We ran r2SCAN+rVV10 on Nb at the coincidence interface of Mo(110) with two sheets of graphene (most stable site, one solute atom per 1.12 nm², matched at 16:22 surface cells, rotated by 6.2°, graphene strained by -0.1% and -2.6%) (remark: an idealized interface, with no sites tried inside the graphene) and found that its shortest Nb-C distance from the solute is 2.44 Å, its shortest Nb-Mo distance from the solute is 2.78 Å, its net Bader charge of the Nb solute is 0.87 e, its Hirshfeld-projected local moment on the Nb impurity atom is 0.00 μ_B and its Voronoi volume V_V of solute Nb is 15.9 Å^3.